{"formula": "zinc-blende GaAs", "sg": "F-43m", "case": "interstitial W, charge +2, spin 1, about C3v symmetry, nucleus: As with 4 Ga at 2.50 to 2.53 Å and 1 W at 2.78 Å, 2.78 Å from the atom with the most spin, mean of 3 alike", "xc": "r²SCAN on HSE06 geometries", "remark": "the isotropic part lacks core polarization; in a test radical the isotropic part was over 25% off the all-electron value", "isotropic ⁷⁵As hyperfine coupling a [MHz]": 11.1, "axial ⁷⁵As hyperfine coupling b (A∥ = a + 2b) [MHz]": 17.2}